Crystal  Symmetry  Functional  n-type doping limit (E_CBM − E_F) [eV]
TaI2Cl2  Immm  r2SCAN+rVV10 with HSE06 band edges  -0.19